DFT results

Formula  Symmetry  Theory  Remark  E$_f$ [eV/atom]  lab value
HgZnGaBi2  P2/m  PBE  -  0.2  -
NaLiTa$_2$O$_6$  P4/mmm  RPBE  doubtful: it includes the strain energy of another functional's geometry  -2.4  -
V$_3$Te$_4$  P6$_3$/m  PBE  -  -0.3  -
RhAl$_3$  Pm-3m  PET-OMat-S (machine-learned potential)  -  -0.5  -
Sc$_2$InAlO$_6$  R3  PBEsol  -  -2.9  -
Pb$_2$TaTiO$_6$  Fm-3m  LDA  doubtful: it includes the strain energy of another functional's geometry  -2.6  -
alpha-quartz silica  -  PBE  -  -2.8  formation enthalpy = -910.7 kJ/mol (alpha quartz, single crystal, 298.15 K)
PbTiO2Se  Pmm2  PBE  doubtful: it includes the strain energy of another functional's geometry  -1.7  -